First-principles data

## wolframite-type MoNiO₄, Ti-for-Mo substitution (TiMo), 1 in 8
PBEsol results
remark: not the ground state
net spin moment of the cell: 14 μB
largest spin moment on one atom: 1.351 μB

## Ta6CrRu in I4/mmm, (100) surface, 11.2 Å film
r2SCAN results
work function: 4.65 eV

## In₂ScZn in Cmcm, #63
mBEEF results
density of states within about 0.2 eV of the Fermi level: 0.340 states/eV per atom

## B₃Nb₂V₂ in C2/m, #12
HSE06 results
volume: 12.1 Å³/atom

## PdCo2Ta4Se12 in C2/m, sheet, 1 layer
rVV10 results
remark: doubtful
work function: 5.27 eV

## Au2Ga2Sn in P63/mmc
BLYP results
density of states within about 0.4 eV of the Fermi level: 0.347 states/eV per atom

## zinc-blende CdSe in F-43m, (110) surface, 4.3 Å film
r2SCAN results
surface energy: 0.31 J/m2

## (100) MgPb₂SSe₂ surface in Imm2, #44, 4.1 Å film
r2SCAN results
electron affinity: 2.75 eV

## Pb2Cd2S3Te in Pm
r2SCAN results
theoretical widest gap near the Fermi level: 1.336 eV
theoretical gap between filled and empty levels: 1.336 eV

## Mg₆Sn₂Sr in P4/mmm, #123
HSE06 results
density of states within about 0.4 eV of the Fermi level: 0.310 states/eV per atom

## YbZn2As2 in P-3m1, neutral Yb vacancy, 30-atom cell, from the pure elements
MACE-MPA-0 (machine-learned potential) results
formation energy: 3.73 eV

## AuIn₂Ti in P4/mmm, #123
r2SCAN results
volume: 19.2 Å³/atom